Compound, Symmetry, Case, Theory, Remark, log10 of the vacancy concentration per host atom required to trap 50% of the C at 100 °C, log10 of the vacancy concentration per host atom required to trap 50% of the C at 400 °C, log10 of the vacancy concentration per host atom required to trap 50% of the C at 800 °C
HfB2, P6/mmm, C trapped at a vacancy of Hf, PBEsol on rescaled r²SCAN geometries, not checked against measurements, -26.2, -15.2, -10.2
Ti2AlN, P63/mmc, V_N–C complex, r²SCAN+rVV10 on rescaled r²SCAN geometries, "not checked against measurements; the lowest interstitial has a host atom off its site, which may take a high barrier to reach; in the undisturbed crystal it would dissolve less, bind to vacancies more strongly and perhaps move faster", -49.4, -27.3, -17.1